Calculated properties

| crystal | space group | method | resistivity temperature coefficient α at 300 K [% per K] | volume resistivity at 77 K [μΩ cm] | ρ_wire (8 nm, 300 K, best of three axes) [μΩ cm] | electronic mean free path λ at T = 300 K weighted by contribution to the current [nm] | Drude scattering time τ at 300 K [fs] | electronic thermal conductivity LσT at 300 K (Wiedemann–Franz) [W/mK] |
|---|---|---|---|---|---|---|---|---|
| orthorhombic Ni₂Ge | - | r2SCAN | 0.36 | 3.8 | 34 | 6.4 | 13 | 33 |
| SrIr₂Ge₂ | I4/mmm | r2SCAN | 0.35 | 3.2 | 25 | 13 | 17 | 41 |
| ScSi₃ | Cmcm | r2SCAN | 0.39 | 1.9 | 29 | 7.3 | 8.6 | 38 |
| CaCu5-type YCu₅ | - | r2SCAN | 0.35 | 1.5 | 11 | 12 | 15 | 85 |
| NiAs-type NiBi | P63/mmc | PBEsol with spin–orbit coupling | 0.35 | 2.4 | 24 | 8.7 | 12 | 57 |
| Sc3P2 | Pnma | r2SCAN | 0.39 | 6.9 | 48 | 5.1 | 19 | 11 |
| Zr₂CN | R-3m | r2SCAN | 0.48 | 0.79 | 27 | 8.8 | 9.1 | 58 |
| Ti₂MnPt | P4/mmm | r2SCAN | 0.36 | 4.4 | 29 | 4.6 | 8.5 | 28 |
| L12 HfAl₃ | - | PBEsol with spin–orbit coupling | 0.38 | 1.0 | 19 | 11 | 12 | 89 |
| α-ZrSi | Pnma | r2SCAN | 0.40 | 1.9 | 54 | 17 | 31 | 37 |
| MgRh₄Zn₂Ge | P4/mmm | r2SCAN | 0.36 | 0.67 | 18 | 29 | 35 | 170 |
| Ir₃Si | I4/mcm | r2SCAN | 0.36 | 12 | 82 | 3.0 | 9.3 | 9.3 |